Simulation summary

[Ga(NO3)(H2O)5]²⁺(aq), octahedral, singlet, ligand bound by 1 O; ligand, in any protonation state: nitrate by B3LYP-D4/C-PCM with no outer waters → interatomic distance from Ga to the ligand's O donor atom 1.992 angstrom, shortest gallium–water bond length 1.983 angstrom, d_max(Ga–OH2) 2.008 angstrom